{"formula": "monoclinic SnSSe", "sg": "No. 6", "xc": "B1WC", "remark": "doubtful: it includes the strain energy of another functional's geometry", "relative energy E_rel (reference: Pmn21 ordering) [meV per atom]": 4.041}
{"formula": "MgHF", "sg": "Ima2", "xc": "DFT (PBEsol)", "relative energy E_rel (reference: Pmn21 ordering) [meV per atom]": 0.701}
{"formula": "monoclinic Zn4SSe3", "sg": "No. 6", "xc": "DFT (PBEsol)", "relative energy E_rel (reference: Pmn21 ordering) [meV per atom]": 3.289}
{"formula": "orthorhombic Mg2TiSiN4", "sg": "No. 26", "xc": "HSE06 hybrid DFT", "relative energy E_rel (reference: Pmn21 ordering) [meV per atom]": -12.58}